Calculated properties

crystal & functional & remark & transition-state level on the energy profile, with the gas-phase reactant as zero [eV] \\
\hline
reaction [CH3][N]1[SiH]2[N]([CH3])[C]12[CH3]* → [CH3][N]1[Si]2[N]([CH3])[C]12[CH3]* + H* on Ni/Si-terminated NiSi(010) (axes b < a < c) & RPBE//rev-vdW-DF2 & it probably has a faster way to split; the top lies below the separated reactants or products & -1.68 \\